DD-PBE0 on HSE06 geometries gives F on C's site next to P on Si's site in 4H-SiC (P63mc) (4H polytype, charge +1, spin 1/2, on the hexagonal site of Si and the quasi-cubic site of C, about C1 symmetry, nucleus: P with 3 C at 1.84 to 1.87 Å, part of the defect, 3.23 Å from the atom with the most spin) an atomic spin population (Voronoi partitioning) of 0.087 electrons.
PBEsol on HSE06 geometries gives Al_Si–Al_Si in c-Si (charge -1, spin 1/2, about D3d symmetry, nucleus: Si with 4 Si at 2.36 Å, 4.37 Å from the atom with the most spin, mean of 6 alike) an atomic spin population (Voronoi partitioning) of 0.001 electrons.
r²SCAN on HSE06 geometries predicts that the As_N defect in beta-Si₃N₄ (charge -3, spin 1/2, on the N site with 3 Si at a mean 1.74 Å, about C1 symmetry, nucleus: Si with 4 N at 1.75 to 1.79 Å, 2.63 Å from the atom with the most spin) (remark: this charge is never the stable one) has an atomic spin population (Voronoi partitioning) of 0.033 electrons.
DD-PBE0 on HSE06 geometries predicts that Sn_Si–V_O in low quartz (SiO₂) (charge -1, spin 1/2, about C1 symmetry, nucleus: Sn with 3 O at 2.02 to 2.04 Å, part of the defect and with the most spin) has an atomic spin population (Voronoi partitioning) of 0.361 electrons.